a-InGaZnO4, O atom (neighbours Ga at 1.96 Å (which has 5 O), Ga at 2.07 Å (5 O), In at 2.21 Å (5 O), In at 2.22 Å (6 O); 3.74 Å from the defect) at interstitial H (charge -1; as H on metal; nearest metals Ga at 1.7 Å, Zn at 1.8 Å, Ga at 2.9 Å, Zn at 2.9 Å and Ga at 3.2 Å)
functional: HSE06 on r2SCAN geometries
remark: such values missed their lab check; a learned potential made the glass; usually not the lowest form at this charge
quadrupole coupling C_Q of ¹⁷O: 1.86 MHz
field-gradient asymmetry η: 0.60